Calculated properties

Compound & Symmetry & System & Theory & Remark & Result \\
\hline
Y2La4O9 & P1 & N_O center (site 8 of 9), 1 in 18 & HISS & doubtful & calculated max. energy gap near EF 3.024 eV \\
magnesium aluminium oxide & Cmcm & Mo_Al center, 1 in 12 & DFT-r2SCAN & doubtful & calculated max. energy gap near EF 2.036 eV \\
Ti3GeO8 & Cmmm & V_O^0 center (site 2 of 3), 24-atom cell & vdW-DF-C09 & - & calculated max. energy gap near EF 1.815 eV; calculated energy of the lowest unoccupied state relative to the highest occupied state 0.000 eV \\
Tl3SCl & C2/m & V_Tl^0 center (next to 3 Cl and 1 S), 30-atom cell & r²SCAN+rVV10 & - & calculated max. energy gap near EF 0.493 eV; calculated energy of the lowest unoccupied state relative to the highest occupied state 0.000 eV \\
CuHgF5 & P-1 & In substituting for Hg, 1 in 4 & v2-sregTM & - & calculated max. energy gap near EF 1.042 eV; calculated energy of the lowest unoccupied state relative to the highest occupied state 0.142 eV \\
BiSb5SeTe8 & P1 & - & evGW@r²SCAN & - & calculated max. energy gap near EF 0.488 eV; calculated energy of the lowest unoccupied state relative to the highest occupied state 0.488 eV \\
AgRbCsSb & P2_1/m & V_Cs^0 center, 32-atom cell & PBEsol+D3(BJ) & - & calculated max. energy gap near EF 1.101 eV; calculated energy of the lowest unoccupied state relative to the highest occupied state 0.000 eV \\
Zn4Cd2S5Se & Cm & - & PBEsol+D3(BJ) & - & calculated max. energy gap near EF 0.750 eV; calculated energy of the lowest unoccupied state relative to the highest occupied state 0.750 eV \\
MnS & Cmc21 & Sb substituting for S, 1 in 16 & DFT-r2SCAN & - & calculated max. energy gap near EF 0.438 eV; calculated energy of the lowest unoccupied state relative to the highest occupied state 0.000 eV \\
Ga2In3N5 & Imm2 & - & RS-DDH & - & calculated max. energy gap near EF 1.057 eV; calculated energy of the lowest unoccupied state relative to the highest occupied state 1.057 eV \\
CdPb4Se2Te3 & Cm & - & DFT-PBEsol & - & calculated max. energy gap near EF 0.482 eV; calculated energy of the lowest unoccupied state relative to the highest occupied state 0.482 eV \\
Ga4Al3P3As4 & Cm & neutral As-on-Al antisite (next to 1 As and 3 P), 28-atom cell & r²SCAN+rVV10 & - & calculated max. energy gap near EF 0.365 eV; calculated energy of the lowest unoccupied state relative to the highest occupied state 0.365 eV \\